According to one-shot HSE06 on r2SCAN+rVV10 orbitals and geometries, an m-HfO2 (111) slab in vacuum (P21/c, 6 cation layers) (bare, defects per 49 Å²: 2 Y on Hf and 1 V_O, dopant position: cation layer 1 (surface)) (remark: the same calculation in r2SCAN+rVV10 missed its lab check) has an E_seg (vs. film center, negative = favorable) of -0.980 eV per Y.